First-principles data

When perovskite potassium nickel trifluoride is calculated with DFT (r2SCAN), the largest local magnetic moment (spin contribution) is 1.800 μB. In experiments on it, the ordered moment is 2.2 μB (perovskite, for Ni).
When a (11$\bar{2}$0)-oriented ScLuPCl surface (R3m) (5.7 Å film) is calculated with DFT (PBEsol), the average nearest-neighbour interatomic distance is 2.583 angstrom, the slab thickness d between the centres of the outermost atoms is 4.109 angstrom and the shortest nearest-neighbor distance is 2.499 angstrom.
We ran DFT (r2SCAN) on NiCoFe$_2$ (P4/mmm) and found that its near-Fermi-level density of states (DOS, window half-width ≈ 0.4 eV) is 0.870 states/eV per atom, its spin polarization around the Fermi energy is -68.09 % and its largest local magnetic moment (spin contribution) is 3.079 μB.
We ran DFT (PBEsol) on Ga$_2$Al$_2$PAs$_3$ (Pm) and found that its calculated maximum bandgap in the neighbourhood of the Fermi energy is 1.236 eV and its calculated HOMO-LUMO gap is 1.236 eV.
When HZO (HfZrO$_4$) (I$\bar{4}$m2) is calculated with DFT (PBEsol), the ε(0) is 14. When Hf0.5Zr0.5O2 (alloy, Pca21) is measured, the static permittivity is 33.66 (at 100 kHz, 12 nm ALD ferroelectric film between TiN electrodes, annealed at 500 °C, from butterfly-shaped voltage sweep, capacitance-voltage).
We ran DFT (PBEsol) on a (001)-oriented ReSTe surface (F$\bar{4}$3m) (5.0 Å film) and found that its vacuum work function is 4.8 eV.
When the (010) surface of Ni2GeSi (Pmn21) (16.0 Å film) is calculated with DFT (LDA) (remark: doubtful: it includes the strain energy of another functional's geometry), the E$_{surf}$ is 2.1 J/m2.
We ran PET-OMat-S (machine-learned potential) on a neutral Zr vacancy (site 1 of 2) in HfZr3O8 (P-4m2) (48-atom cell, from the pure elements) and found that its E$_f$ is 16.1 eV.
When a Cl-for-Se substitution (Cl$_\text{Se}$) (6-fold site) in TiGd$_4$O$_4$Se$_4$ (C2/m) (12.5% Cl) is calculated with DFT (PBEsol), the a is 15.68 angstrom, the cell length b is 3.732 angstrom, the lattice constant c is 9.597 angstrom, the average distance from the impurity site to the 6 nearest atoms is 3.127 angstrom and the ΔV/V (per-atom volumes) is -0.319 %.
We ran HSE06@PBE on a (11$\bar{2}$0)-oriented MgCdS$_2$ surface (P3m1) (6.1 Å film) and found that its calculated band-gap energy is 3.6 eV.
We ran HSE06+D3(BJ)-ATM on a neutral O vacancy defect (Vac$_\text{O}$) (site 2 of 2) in tin dioxide (SnO$_2$) (Pbca) (48-atom cell) and found that its calculated HOMO-LUMO gap is 1.181 eV.
When an As-for-O substitution (As$_\text{O}$) in wurtzite zinc oxide (1 in 18) is calculated with DFT (PBEsol), the a is 3.266 angstrom, the lattice constant c is 5.332 angstrom, the average distance from the impurity site to the 4 nearest atoms is 2.320 angstrom and the ΔV/V (per-atom volumes) is 3.833 %.
When PtIrTi$_2$Si$_4$ (Pm) is calculated with DFT (r2SCAN), the near-Fermi-level density of states (DOS, window half-width ≈ 0.4 eV) is 0.409 states/eV per atom.
When CuCo (P$\bar{3}$m1) is calculated with DFT (PBEsol) (remark: without LO-TO splitting), the highest Γ-point phonon frequency is 312 cm-1.
We ran DFT (PBEsol) on a (100)-oriented PtIrO$_4$ surface (P$\bar{4}$2$_1$m) (9.1 Å film) (remark: doubtful: it includes the strain energy of another functional's geometry) and found that its E$_{surf}$ is 1.7 J/m2.
When CSi$_3$ (R$\bar{3}$) is calculated with GFN1-xTB (tight binding), the near-Fermi-level density of states (DOS, window half-width ≈ 0.4 eV) is 0.238 states/eV per atom.
We ran rev-vdW-DF2 on a (11$\bar{2}$0)-oriented Ca$_2$SeTe surface (R3m) (9.5 Å film) and found that its calculated band-gap energy is 2.2 eV.
We ran DFT (r2SCAN) on a (100)-oriented polar orthorhombic zirconium dioxide surface (10.4 Å film) and found that its VBM depth below vacuum is 7.7 eV.
We ran DFT (PBEsol) on Pd$_4$SiGe$_3$ (P2$_1$/m) and found that its lattice constant c is 12.40 angstrom, its volumetric mass density is 8.992 g/cm³, its average nearest-neighbour interatomic distance is 2.473 angstrom, its β (conventional cell) is 90.11 degrees and its average bond length from Pd to its 10 closest atoms is 2.707 angstrom.
We ran PBE+D3(BJ) on a neutral Ga vacancy defect (Vac$_\text{Ga}$) in GaAlCu$_2$S$_4$ (P$\bar{3}$m1) (32-atom cell, from the pure elements) (remark: doubtful: it includes the strain energy of another functional's geometry) and found that its E$_f$ is 4.1 eV.
We ran DFT (PBE) on a (110) film of indium arsenide (InAs) (about 11 Å thick, with Sb for the outermost As) and found that its calculated band-gap energy is 0.3 eV.
When Sn3Ge5 (Cm) is calculated with DFT (PBE), the V/N is 29 Å^3/atom.
When a (010)-oriented CoYC$_2$ surface (Amm2) (9.0 Å film) is calculated with DFT (r2SCAN) (remark: doubtful: it includes the strain energy of another functional's geometry), the E$_{surf}$ is 2.5 J/m2.
When a (10$\bar{1}$0)-oriented CuAuSb$_2$ surface (P$\bar{3}$m1) (14.8 Å film) is calculated with DFT (LDA) (remark: doubtful: it includes the strain energy of another functional's geometry), the E$_{surf}$ is 0.6 J/m2.